Calculated properties

According to Boltzmann equation in r²SCAN+rVV10, Ge4Te3Se (space group R3m) has a share of the lattice thermal conductivity that is tunnelling between modes at 300 K by the Boltzmann equation in r2SCAN of 7.00 %, a ratio of the best direction's lattice thermal conductivity to the worst's at 300 K by the Boltzmann equation in r2SCAN of 1.28, a lattice thermal conductivity in its worst direction at 300 K by the Boltzmann equation in r2SCAN of 1.97 W/(m K), a mean width of the phonons, as a share of their frequency, at 300 K by the Boltzmann equation in r2SCAN of 2.00 % and a mean lattice thermal conductivity at 300 K by the Boltzmann equation in r2SCAN of 2.34 W/(m K).
According to DFT (r2SCAN), the (20-21) surface of alpha-Ti (space group P63/mmc) has a work function of 3.89 eV. When Ti (P63/mmc) is measured, the work function is 4.3 eV (typical literature value).
According to r²SCAN+rVV10, averaged at 300 K, HfMo2O8 (space group P-3m1) has a mean hole mass of 4.12 mₑ.
According to DFT (r2SCAN), CdGeN2 (space group Pna21) has a lattice thermal conductivity in its best direction at 300 K by the Boltzmann equation in r2SCAN of 27.50 W/(m K).